At the rev-vdW-DF2//r2SCAN+rVV10 level, H2O adsorbed on a full inhibitor layer of (diethylamino)trimethylsilane (bound by SiMe3(NEt2) → SiC7H18N* + ½ H2; 2.0 per nm²) on bare W(110) (1.48 nm² cell) (remark: r2SCAN+rVV10 missed its lab check on layers' densities and losses) shows an adsorption energy of the intact molecule, negative when bound of -0.21 eV. At the transition-state theory on optB88-vdW//r2SCAN+rVV10 level, WOCl4 adsorbed on a full inhibitor layer of butanethiol (bound by BuSH → C4H9S* + ½ H2; 5.6 per nm²) on bare (100) face of TiN (1.78 nm² cell) (remark: not checked against measurements; the adsorbed precursor is ionized, so this holds only at about one per cell; the reference layer relaxed to a lower form; with estimated vibrations) shows an Arrhenius desorption activation energy of the intact molecule at 400 °C of 0.70 eV, a log10 of the first-order rate constant for molecular desorption in s⁻¹ at 250 °C of 10.0, a log10 of the first-order rate constant for molecular desorption in s⁻¹ at 400 °C of 11.5 and a log10 of the first-order rate constant for molecular desorption in s⁻¹ at 550 °C of 12.4. According to r2SCAN+rVV10, the reaction Ru(tmm)(CO)3 → C7H5O3Ru* + H* (by C-H scission; Ru(tmm)(CO)3 = tricarbonyl(trimethylenemethane)ruthenium) at a full inhibitor layer of butyltrihydroxysilane (bound by Si(nBu)(OH)3 → SiC4H11O3* + ½ H2; 5.1 per nm²), less one molecule per cell, on pristine Ru(0001) (1.57 nm² cell) (remark: not checked against measurements; an unconfirmed saddle; the reference layer relaxed to a lower form) has a transition-state energy referenced to the reactants at infinite separation of 0.65 eV, a ΔE‡ (from the adsorbed state) of 1.20 eV and a change in transition-state energy due to the inhibitor (inhibited − uninhibited, most favorable site on each) of 4.28 eV. According to r2SCAN+rVV10, the reaction Ru(cymene)(C6H7)* + H2 → RuH(C6H7)(cymene·H)* on Cu2O(100) with 5.6 bridging OH per nm² (a model of copper's native oxide), carrying the product of Ru(cymene)(chd) → C16H21Ru* + H* (by C-H scission, and then H2O leaves to the gas, taking the surface's OH with it) (1.43 nm² cell) (remark: not checked against measurements; a lower path may exist; the precursor's own reaction is doubtful) has a ΔE‡ (from the adsorbed state) of 1.53 eV and a transition-state energy referenced to the reactants at infinite separation of 1.44 eV. At the rev-vdW-DF2//r2SCAN+rVV10 level, the reaction Ru(EtCp)(dmpd) → C14H19Ru* + H* (by C-H scission; Ru(EtCp)(dmpd) = (2,4-dimethylpentadienyl)(ethylcyclopentadienyl)ruthenium) at a full inhibitor layer of acetylacetone (enol) (bound by Hacac → C5H7O2* + ½ H2; 2.7 per nm²) on pristine Cu(111) (1.48 nm² cell) (remark: not checked against measurements; the inhibitors move aside, over an unknown barrier) shows a reaction energy to the adsorbed products, relative to the separated reactants of 1.10 eV. At the transition-state theory on optB88-vdW//r2SCAN+rVV10 level, the reaction O-H* + Hf(NMe2)4 → O-Hf(NMe2)3* + HNMe2 (Hf(NMe2)4 = tetrakis(dimethylamido)hafnium) on hydroxylated rutile SnO2(110), with 4.7 terminal OH and 4.7 bridging OH per nm² (1.29 nm² cell, gas at 10 Pa) (remark: r2SCAN+rVV10 missed its lab check on sticking probabilities; a lower, reacted state exists; an electron probably moves on adsorption; an upper limit; includes a surface proton's move; no saddle was found; sensitive to the slab's thickness) shows a log10 of net reaction events per site per second at 150 °C, disregarding competing reactions of 4.1, a log10 of net reaction events per site per second at 250 °C, disregarding competing reactions of 4.1, a log10 of net reaction events per site per second at 350 °C, disregarding competing reactions of 4.0 and a log10 of net reaction events per site per second at 450 °C, disregarding competing reactions of 4.0. According to transition-state theory on r2SCAN+rVV10, MoCl5 adsorbed on uncovered cubic TaN(100) in a distorted form (1.54 nm² cell, gas at 10 Pa) (remark: not checked against measurements; a structure isn't fully relaxed; includes a rearrangement of the surface; the ideal slab's distortion is peculiar to this cell) has a base-10 logarithm of the equilibrium fractional coverage of the intact adsorbate at 250 °C, without reactions of 0.0. At the transition-state theory on optB88-vdW//r2SCAN+rVV10 level, H2 adsorbed on amorphous MoO3 with 4.1 OH per nm² (a model of molybdenum's native oxide), carrying the product of Ru(PhEt)(Et-chd) → Ru(PhEt)* + Et-chd (1.46 nm² cell, gas at 10 Pa) (remark: not checked against measurements; a structure isn't fully relaxed; includes a rearrangement of the surface; its electronic state is in doubt; one patch of a glass that a learned potential made; the precursor's own reaction is doubtful) shows a base-10 logarithm of the equilibrium fractional coverage of the intact adsorbate at 250 °C, without reactions of -10.3. According to transition-state theory on rev-vdW-DF2//r2SCAN+rVV10, the reaction O-H* + SiH2I2 → O-SiH2I* + HI at a full inhibitor layer of (dimethylamino)trimethylsilane (bound by SiMe3(NMe2) + H* → SiC3H9* + C2H7N; 2.8 per nm²) on OH-terminated amorphous SiO$_{2}$ (4.1 OH nm⁻²) (1.45 nm² cell, gas at 10 Pa) (remark: not checked against measurements; one patch of a glass that a learned potential made; the slab has a lower form; with estimated vibrations) has an Arrhenius activation energy of the reaction from the adsorbed state at 400 °C of 1.61 eV, a common logarithm of the forward reaction rate coefficient (per second, from the adsorbed state) at 400 °C of 0.0, a log k$_{b}$ (base 10, backward reaction, s⁻¹) at 400 °C of -0.1 and a log10 of the reactive sticking coefficient at 400 °C of -15.1. According to r2SCAN+rVV10, the reaction Ru(tmm)(CO)3 → C7H5O3Ru* + H* (by C-H scission; Ru(tmm)(CO)3 = tricarbonyl(trimethylenemethane)ruthenium) at a full inhibitor layer of butylphosphonic acid (bound by BuPO3H2 → PC4H10O3* + ½ H2; 5.4 per nm²) on pristine Co(0001) (1.47 nm² cell) (remark: not checked against measurements; from a constrained structure, not a true saddle; the inhibitors move aside, over an unknown barrier) has a transition-state energy referenced to the reactants at infinite separation of 7.17 eV, a ΔE‡ (from the adsorbed state) of 7.51 eV and a change in transition-state energy due to the inhibitor (inhibited − uninhibited, most favorable site on each) of 9.56 eV. At the transition-state theory on r2SCAN+rVV10 level, the reaction [C8H17S]* + HfCp(NMe2)3 → NMe2* + [C8H17S]Hf(C5H5)(NMe2)2 (HfCp(NMe2)3 = (cyclopentadienyl)tris(dimethylamido)hafnium) at a full inhibitor layer of 1-octanethiol (bound by OctSH + OH* → C8H17S* + H2O; 4.2 per nm²) on OH-terminated amorphous HfO$_{2}$ (6.7 OH nm⁻²) (1.19 nm² cell, gas at 10 Pa) (remark: not checked against measurements; from a constrained structure, not a true saddle; one patch of a glass that a learned potential made; the final products' energy is unknown; with estimated vibrations) shows a log10 of net reaction events per site per second at 150 °C, disregarding competing reactions of -49.2, a log10 of net reaction events per site per second at 250 °C, disregarding competing reactions of -41.2 and a log10 of net reaction events per site per second at 350 °C, disregarding competing reactions of -35.7. At the transition-state theory on rev-vdW-DF2//r2SCAN+rVV10 level, the reaction HfCl4 → HfCl3* + Cl* at a full inhibitor layer of butanethiol (bound by BuSH + OH* → C4H9S* + H2O; 5.7 per nm²), less one molecule per cell, on wurtzite CoO(0001) with 5.7 bridging OH per nm² (a model of cobalt's native oxide) (1.40 nm² cell, gas at 10 Pa) (remark: not checked against measurements; from a constrained structure, not a true saddle; the top may be a constrained point on the way into the layer; the top of the way in, as none of the reaction's own was located; this method nearly closes the oxide's gap; with estimated vibrations) shows a common logarithm of the forward reaction rate coefficient (per second, from the adsorbed state) at 250 °C of 0.6.